| crystal | symmetry | functional | remark | result |
|---|---|---|---|---|
| RhPdP | F-43m | DFT (r2SCAN) | - | Rh 4d PDOS at EF (states/eV/Rh atom) 0.63; Pd 4d PDOS at EF (states/eV/Pd atom) 0.38; P 3p PDOS at EF (states/eV/P atom) 0.42 |
| Ag8ZnGa2 | C2/m | DFT (r2SCAN) | metallic, and in good metals electrons carry most of the heat | Pugh's ratio B/G 4.00; speed of sound (longitudinal) 3.72 km s⁻¹; transverse sound velocity 1.61 km s⁻¹; Debye-averaged speed of sound 1.82 km s⁻¹; Debye temp. 212 K; minimal lattice thermal conductivity (k_min) 0.59 W m⁻¹ K⁻¹ |
| TlAsTeO6 | P312 | DFT (r2SCAN) | - | hole effective mass in the ab plane 1.4 mₑ; hole effective mass along the c axis 0.47 mₑ |
| ScSbTe | Pnma | r²SCAN+rVV10 | - | shortest Sb–Sb distance 2.86 Å; shortest Sc–Sb bond length 3.00 Å; shortest Sc–Te bond length 3.05 Å |
| K3CaMn2Cl9 | P-3m1 | r²SCAN+U+rVV10 | - | formation energy per atom -2.09 eV/atom |
| CsRbFe2Se4 | C2 | r²SCAN+rVV10 | - | atomic volume 30.5 Å^3/atom |
| K2TaBr6 | P2_1/c | r²SCAN+rVV10 | - | average Bader volume of K 21.7 Å3; average Bader volume of Ta 13.5 Å3; average Bader volume of Br 37.2 Å3 |
| Pd7ZnP2Te2 | I4/mmm | DFT (r2SCAN) | - | interband part of Im ε(ω) at a photon energy of 0.5 eV 59; interband part of Im ε(ω) at a photon energy of 0.75 eV 37; interband part of Im ε(ω) at a photon energy of 1 eV 41; interband part of Im ε(ω) at a photon energy of 1.25 eV 38; interband part of Im ε(ω) at a photon energy of 1.5 eV 30; interband part of Im ε(ω) at a photon energy of 2 eV 23 |
| CuMgP2O7 | P-1 | r²SCAN shifted to the HSE06 gap | - | refractive index n for 589 nm light polarised almost normal to the a–b plane 1.60; index of refraction at 25° to the b-axis for a wavelength of 589 nm 1.69; refractive index at 589 nm for light polarized at 16° to a 1.70 |
| LiBiCu2O4 | P4/nmm | DFT (r2SCAN) | - | mean atomic spin moment of copper including its induced spin density 0.84 Bohr magnetons |
| Ca8CuZn2 | Cm | DFT (r2SCAN) | - | average QTAIM charge of Ca 1.05 e; average QTAIM charge of Cu -2.73 e; average QTAIM charge of Zn -2.71 e |
| Tl2MgCrF6 | I4/mmm | r²SCAN+U | - | average electron effective mass 0.58 mₑ |